DFT results

TbZrB4 in No. 191, (10-13) face / DFT (r2SCAN) / work function: 3.1 eV
Dy3TlS in Pnma, (103) surface / r2SCAN+rVV10 / work function: 3.3 eV
Nb4Ru in No. 12, (110) face / DFT (r2SCAN) / work function: 4.0 eV
CsCl-type RhBe, (210) face / DFT (r2SCAN) / work function: 4.6 eV
PrNi2Bi2 in No. 129, (103) face, no spin / r2SCAN+rVV10 / work function: 4.0 eV
BaSnSb2 in I4/mcm, (111) surface / r2SCAN+rVV10 / work function: 3.5 eV
ErNi4P2 in No. 136, (201) face, no spin / DFT (r2SCAN) / work function: 4.2 eV
MgZrGa2 in No. 123, (111) face / DFT (r2SCAN) / work function: 4.2 eV
MgCrFe2B4 in No. 47, (001) face / DFT (PBEsol) / work function: 3.5 eV
MnCoGa2 in No. 123, (101) face / DFT (r2SCAN) / work function: 4.3 eV
Na3HgBi in No. 11, (21-1) face / r2SCAN+rVV10 / work function: 3.0 eV
BaMg5Au3 in No. 63, (001) face / DFT (r2SCAN) / work function: 2.7 eV